Simulation summary

Crystal & Theory & Remark & Adatom binding energy relative to the free atom (negative = bound) [eV] \\
\hline
isolated W adatom on Ru(0001) covered with 0.25 ML of Cl & PBEsol & the same calculation in r2SCAN+rVV10 missed its lab check on metal adatoms; the adatom is metastable, as it's lower once it enters or rearranges the surface; the added element's arrangement is assumed & -7.868 \\
isolated Cu adatom on Cu(111) with 0.25 ML of Pb substituted into the surface layer & PBEsol & the same calculation in r2SCAN+rVV10 missed its lab check on metal adatoms; the added element's arrangement is assumed & -3.164 \\
a single Rh adatom on bare RuAl(110) & rev-vdW-DF2 & the same calculation in r2SCAN+rVV10 missed its lab check on metal adatoms & -5.241 \\
one Ru adatom on surface-alloyed Mo(110) (top-layer atomic ratio Ru:Mo = 1:3) & RPBE & the same calculation in r2SCAN+rVV10 missed its lab check on metal adatoms; the added element's arrangement is assumed & -5.774 \\